cadmium telluride (space group C2) was studied in HSEsol, where its calculated band gap equals 0.9 eV. Experimentally, CdTe (zincblende, F-43m) has a band gap of 1.43 eV (298 K). Within r2SCAN+SOC, Al<sub>2</sub>B<sub>2</sub>AsP<sub>3</sub> (space group Pm) is found to have a volume of 16 A^3/atom. Within PET-OMat-S+D3(BJ) (machine-learned potential), NaAg<sub>2</sub>ScCl<sub>6</sub> (space group R-3) (-2% uniaxial strain along [1-100]) is found to have a ΔE vs. the undeformed cell of 0.794 meV atom⁻¹ and a uniaxial tensile stress (negative in compression) of -0.546 GPa. Within MACE-MPA-0 (machine-learned potential), β-yttrium pyrosilicate (-2% biaxial strain in the (001) plane) is found to have a ΔE vs. the undeformed cell of 6.447 meV atom⁻¹ and a mean in-plane normal stress in the tension-positive convention of -3.893 GPa. Er<sub>2</sub>BiO<sub>2</sub> (space group I4/mmm) (on the lattice of La2BiO2) was studied in HSE06, where its net spin moment equals 1.2 μB/atom. Within PBEsol, CsK<sub>2</sub>Cu<sub>3</sub>As<sub>2</sub> (space group R-3m) (remark: doubtful) is found to have a static k value of 13. NbPd<sub>2</sub>Al (space group P4/mmm) (at 8 GPa) was studied in HISS, where its DOS within ~0.2 eV of E<sub>F</sub> equals 0.426 states/eV per atom and its average v<sub>F</sub> equals 6.167 10⁵ m/s. Rb<sub>2</sub>Pt (space group Fm-3m) was studied in PBEsol, where its ν<sub>H</sub> equals 0.306, its speed of sound (longitudinal, polycrystalline) equals 2.172 km s⁻¹, its polycrystalline shear wave velocity equals 1.147 km s⁻¹ and its elastic Debye temperature θ<sub>D</sub> equals 112.8 K.